First-principles data

We ran VASP (HSE06, coarse mesh) on InAs under −1% strain and found that its log10 of the direct eeh Auger coefficient is -27.36 cm⁶/s and its height of the lowest side valley (X or L) is 1.12 eV. When Y3SbAs2 (space group P-3m1) is calculated with r2SCAN+rVV10, the E_f is -1.7 eV per atom. When the H interstitial (H_i) in TlLaTe2 (space group R-3m) is calculated with the study of a defect (r2SCAN+rVV10, against HSE06's band edges), the ΔEf of the defect at midgap under optimal growth conditions for its formation is 0.99 eV. We ran r2SCAN+rVV10 on the (021) facet of BeInF3 (space group Pca21) (remark: perhaps lowered by a distortion) and found that its surface energy is 0.3 J m⁻². We ran r²SCAN on OsRh5P3 (space group I-4m2) and found that its E_f is -0.7 eV per atom. When the (001) facet of Nd4N2Se3 (space group C2/m) is calculated with r²SCAN, the surface energy is 0.8 J m⁻². We ran r2SCAN+rVV10 on the (01-15) facet of Na2SnCl6 (space group R-3) (against: GaAs) and found that its ionization energy calculated with the slab's functional is 7.90 eV and its χ (same functional as the slab calculation) is 4.28 eV. We ran r²SCAN on K2CdO2 (space group I4/mmm) and found that its electronic part of the relative permittivity at the r²SCAN level is 3.07. We ran r²SCAN on TiNiP (space group Pnma) and found that its mean atomic volume is 12 A^3/atom. When the strained Ru/Co3/Cu1/Ag1 heterostructure (ε = +0.5%) is calculated with PBEsol, the strain energy of the magnetic and capping layers is 2.24 J m⁻². When GdHCl (space group R-3m) is calculated with r2SCAN+rVV10, the calculated electronic band gap is 0.0 eV. When Ta4Ni2C (space group Fd-3m) is calculated with r²SCAN, the mass per unit volume is 14.47 g/cm^3, the formation energy ΔEcp relative to the most competing phases is -4 meV atom⁻¹, the cohesive energy per atom is 7.43 eV per atom and the DOS at the Fermi level is 0.88 per eV per atom.